Pr2O3 [C2/c] | DFT-r2SCAN (remark: 4f levels left out) | calculated band gap Eg: 3.91 eV [experiment: Pr2O3 (phase not stated): band gap 3.9 eV]
Mg₂NiF₇ [P-1] | r2SCAN+U | calculated band gap Eg: 1.71 eV
CsGaSn₂S₆ [P1] | r2SCAN+rVV10 | calculated band gap Eg: 2.43 eV
CsCuHg₂Se₃ [Ama2] | DFT-HSE06 | calculated band gap Eg: 0.00 eV
OsReO₄ [C2/m] | DFT-r2SCAN | calculated band gap Eg: 0.00 eV
CdAl2GeN4 [Pmn21] | DFT-r2SCAN | calculated band gap Eg: 2.57 eV
ordered K₀.₇₅Na₀.₂₅NO₃ [R3] | r2SCANh | calculated band gap Eg: 4.66 eV
LuYS₃ [Pnma] | DFT-HSE06 | calculated band gap Eg: 3.11 eV
SrTiO₃ (strontium titanate) [R-3] | r2SCANh | calculated band gap Eg: 5.09 eV [experiment: SrTiO3 (perovskite): band gap 3.2 eV (approximate value)]
K₃Ac₂Te₄I [P2₁/m] | r2SCAN+rVV10 | calculated band gap Eg: 2.26 eV
Cs₂CuAuSe₆ [C2] | DFT-HSE06 | calculated band gap Eg: 1.35 eV
CsSb(PO4)2 [P-3] | DFT-HSE06 | calculated band gap Eg: 5.35 eV
Mn₂Be₄As₂Te₃ [I-4m2] | DFT-HSE06 | calculated band gap Eg: 1.03 eV
Mg₄CdPbBi₂ [R3m] | DFT-r2SCAN | calculated band gap Eg: 0.00 eV
Ba2YAsO6 [Fm-3m] | DD-r2SCANH with spin-orbit coupling | calculated band gap Eg: 6.48 eV
CaTi₃Bi₄ [Fmmm] | DFT-HSE06 | calculated band gap Eg: 0.00 eV